First-principles data

vdW-DF3-opt1 run on PdTe2O5 in C2/c, Nb substituting for Te, 1 in 8 (remark: doubtful: it includes the strain energy of another functional's geometry) finished: substitution energy E_sub = -4.79 eV
PET-MAD-S 1.6 (machine-learned potential) run on Rh2Cu5 in P-1, Zn incorporated on the Cu sublattice (next to 8 Cu and 4 Rh), 1 in every 20 substituted finished: substitution energy E_sub = -0.76 eV
r2SCAN run on TiSi3C4 in Amm2, V substituting for Ti, 1 in 6 finished: substitution energy E_sub = 0.93 eV
r2SCAN run on HfSb in P213, Ti incorporated on the Hf sublattice, 1 in every 16 substituted finished: substitution energy E_sub = 0.24 eV
rev-vdW-DF2 run on Ga8PAs7 in Cm, Zn incorporated on the Ga sublattice (site 2 of 8), 1 in every 16 substituted (remark: doubtful: it includes the strain energy of another functional's geometry) finished: substitution energy E_sub = 0.62 eV
r2SCAN run on 2H-BaNiO3 in P63/mmc, Ge incorporated on the Ni sublattice, 1 in every 6 substituted finished: substitution energy E_sub = -2.25 eV
r2SCAN run on ZnMoO4 in P2/c, W incorporated on the Zn sublattice, 1 in every 4 substituted (remark: doubtful) finished: substitution energy E_sub = 0.51 eV
r2SCAN+rVV10 run on Sr2SnO4 in Cmce, Re incorporated on the Sn sublattice, 1 in every 4 substituted finished: substitution energy E_sub = 1.28 eV
LDA run on CaLa2CSn in P2/m, In incorporated on the Sn sublattice, 1 in every 6 substituted (remark: doubtful: it includes the strain energy of another functional's geometry) finished: substitution energy E_sub = 1.09 eV
LDA run on δ-Sb2Te, P incorporated on the Te sublattice (6-fold site), 1 in every 12 substituted (remark: doubtful: it includes the strain energy of another functional's geometry) finished: substitution energy E_sub = 0.88 eV
HSE06 run on HfW2C2 in R-3m, P incorporated on the C sublattice, 1 in every 14 substituted finished: substitution energy E_sub = 1.38 eV
rev-vdW-DF2 run on RuP3 in P-1, Sn incorporated on the P sublattice (site 4 of 6), 1 in every 36 substituted (remark: doubtful: it includes the strain energy of another functional's geometry) finished: substitution energy E_sub = 2.46 eV
PET-OMAD-S (machine-learned potential) run on SrAgP in P63/mmc, Cs incorporated on the Sr sublattice, 1 in every 18 substituted finished: substitution energy E_sub = 2.44 eV
PBEsol run on Rb2SiS3 in C2/m, Cs incorporated on the Rb sublattice (5-fold site), 1 in every 12 substituted finished: substitution energy E_sub = -0.11 eV
rVV10 run on Hf3S2SeTe3 in Cm, Sc substituting for Hf (next to 2 S, 1 Se and 3 Te), 1 in 9 finished: substitution energy E_sub = -0.61 eV
r2SCAN run on kesterite-type Cu2ZnGeTe4, Si incorporated on the Te sublattice, 1 in every 16 substituted finished: substitution energy E_sub = 1.81 eV
PBEsol run on chalcopyrite CdSnP2, Ni incorporated on the Sn sublattice, 1 in every 8 substituted finished: substitution energy E_sub = 1.21 eV
HSE06 run on Ca2CoNiN2 in Pmmm, Os incorporated on the Co sublattice, 1 in every 4 substituted (remark: doubtful: the cell isn't fully relaxed) finished: substitution energy E_sub = -3.99 eV
SevenNet-l3i5+D3(BJ) (machine-learned potential) run on 2H-WS2, Er incorporated on the W sublattice, 1 in every 8 substituted finished: substitution energy E_sub = -0.43 eV
r2SCAN+rVV10 run on Ta2Si in Pnma, Ru incorporated on the Ta sublattice (10-fold site), 1 in every 16 substituted finished: substitution energy E_sub = 0.60 eV
PBEsol run on hexagonal ZrO, B incorporated on the O sublattice, 1 in every 18 substituted finished: substitution energy E_sub = 5.58 eV
SevenNet-0 (machine-learned potential) run on Na2BeGeSe4 in I-4, Al incorporated on the Ge sublattice, 1 in every 4 substituted finished: substitution energy E_sub = -1.21 eV
r2SCAN run on Pt3Ni5 in C2/m, Au substituting for Ni (next to 9 Ni and 3 Pt), 1 in 15 finished: substitution energy E_sub = 0.30 eV
LDA run on CuAl2-type AgIn2, Lu incorporated on the In sublattice, 1 in every 16 substituted (remark: doubtful: it includes the strain energy of another functional's geometry) finished: substitution energy E_sub = -0.94 eV